DFT (PBEsol) run on Cl diffusion along the Σ11 (113)[1-10] symmetric tilt grain boundary in bcc Mo (remark: the same calculation in r2SCAN missed its lab check) finished: excess energy of Cl on a substitutional site over the most favorable Cl configuration there = 0.48 eV, ΔE_int for Cl (interstitial or interstitialcy, relative to the most stable Cl state there) = 0.00 eV
DFT (r2SCAN) run on amorphous ternary oxide containing indium and zinc in a mole ratio of 1 to 3, Zn atom (with a share of the trapped electrons; neighbours O at 1.94, 2.02 and 2.04 Å; nearest metal Zn at 2.69 Å; 1.44 Å from the defect) at an O vacancy with one H 3.0 Å away (charge -1; as H on metal; the missing O was bonded to 1 In and 3 Zn; the metals nearest to the vacant site are Zn at 1.4 Å, Zn at 1.5 Å, In at 2.1 Å, Zn at 2.5 Å and Zn at 3.2 Å) (remark: not checked against measurements; a learned potential made the glass; it may ionize in a larger cell; metals trap two of the electrons, and in HSE06 such forms are almost never as stable as charge +1; without the cell's charged background, about 0.2 eV higher per unit of positive charge; with the core hole its sign may differ) finished: initial-state Zn 1s core-level binding energy shift relative to the Zn average in the defect-free film = 0.64 eV, ΔEB(Zn 1s, initial state) with respect to the same site in the defect-free cell = 0.68 eV
HISS run on Si-I, complex of fluorine at an interstitial site and substitutional tin, total spin moment of 0 μB in the +1 charge state and 1 μB in the 0 charge state, with a metastable structure in the +1 charge state (remark: it has rearranged away from the named sites; one charge is never the lowest (negative U); the pair isn't bound at some charges; such values missed their lab check) finished: relaxation energy in charge state +1, from the equilibrium geometry of charge state 0 = 0.16 eV, Huang–Rhys S of the final charge state +1 after a vertical transition at the geometry of charge state 0 = 12, effective phonon frequency ħΩ for charge state +1 in the +1/0 configuration coordinate diagram = 13 meV, effective phonon frequency ħΩ for charge state 0 in the +1/0 configuration coordinate diagram = 12 meV, PL band width W(0 K) for hole capture by the 0 state = 0.11 eV
DFT (r2SCAN) run on MoP [P-6m2, hexagonal], N at a vacancy trap on the Mo sublattice, N neighbouring 3 P and 1 Mo, vacancy creation included, N from NH3 precursor giving off H2, Mo removed to its elemental phase (remark: not checked against measurements) finished: solution energy E_sol excluding zero-point energy = 4.92 eV, heat of solution with zero-point correction = 4.50 eV
r2SCAN ΔSCF on r2SCAN+rVV10 geometries run on clean m-ZrO2(-111), Cl atom (in ClOS; bonded to S, and to Zr of the surface) of reacted SOCl2 (split into ClOS (on O and Zr) and Cl (on Zr)), adsorbed at an areal density of 0.75/nm² (remark: its lab check passed, but had no case like this; other products may be lower) finished: Cl 2p3/2 core-level binding energy (CLBE, from the surface's pre-adsorption vacuum level, aligned to one measured peak) = 203.93 eV
harmonic transition-state theory on optB88-vdW//rev-vdW-DF2 run on reaction Al(N(CH3)2)Cl2* → Al(N(CH3)2)Cl* + Cl* on Al/Cu-terminated η2-CuAl(001) (axes b < c < a) (remark: the same calculation in rev-vdW-DF2 missed its lab check on barriers) finished: decadic logarithm of the forward rate coefficient in s⁻¹ at 200 °C = 9.3, decadic logarithm of the forward rate coefficient in s⁻¹ at 300 °C = 9.9, decadic logarithm of the forward rate coefficient in s⁻¹ at 400 °C = 10.4, common logarithm of the rate constant of the back reaction in s⁻¹ per site, at 300 °C and unit coverages = 9.1, log10 γ at 300 °C, γ = reaction probability per gas-surface collision = 0.0
r2SCAN molecular dynamics run on GaP [F-43m], recoiling P atom, bonded to 4 Ga, 144-atom cell at 0 K, kicked about 3° off [110], 33° from pointing at a bonded neighbour, on a line that passes 0.2 Å from the P atom 3.9 Å ahead finished: maximum displacement of the primary knock-on atom after a recoil of 17.2 eV = 4.73 Å, maximum displacement of the primary knock-on atom after a recoil of 18.8 eV = 5.56 Å, maximum displacement of the primary knock-on atom after a recoil of 20.6 eV = 7.89 Å
DFT (PBEsol) run on single tungsten adatom on Ta(110) whose surface layer is a quarter Ru (remark: not checked against measurements; the added element's arrangement is assumed) finished: lowest hopping diffusion barrier = 1.716 eV, activation barrier for atomic exchange between the adatom and the surface layer = 1.121 eV
HSE06 on r2SCAN geometries run on amorphous In-Ga-Zn-O (In:Ga:Zn = 1:3:6), O atom (bonded to 2 In and 2 Zn; 2.55 Å from the defect) at interstitial H (charge +1; as a hydroxyl; nearest metals Zn at 2.3 Å, Zn at 2.4 Å, Zn at 2.5 Å, Zn at 2.6 Å and In at 2.8 Å) (remark: such values missed their lab check; a learned potential made the glass; includes a lasting rearrangement of the glass) finished: C_Q (e²qQ/h) of ¹⁷O = 2.34 MHz
DFT (r2SCAN) run on CoSi2 [Fm-3m], added Ni atom, having taken the site of one Co, which it pushed off finished: defect relaxation volume (192-site supercell) = 3.7 Å3, distance from the point-defect atom to the closest silicon atom = 2.34 Å, QTAIM charge of the Ni defect atom = -1.04 e
hybrid DFT (HSE06) run on tetragonal SrTiO3 [I4/mcm, tetragonal], cobalt substitutional on titanium, total spin moment of 3 μB in the 0 charge state and 4 μB in the -1 charge state, with a metastable structure in the 0 charge state (remark: depends on the cell's size; may include a distortion of the host itself; such energies were too low in their lab check) finished: vertical emission energy for radiative electron capture at charge state 0 = 1.41 eV, vertical absorption energy for exciting a valence band electron to the defect at charge 0 = 1.94 eV
hybrid DFT (HSE06) run on α-quartz SiO2, complex of a nitrogen substitutional on oxygen and a carbon substitutional on silicon, global-minimum configuration found for each charge state (remark: not checked against measurements) finished: Ω_rel at q = 0 = -32.5 Å3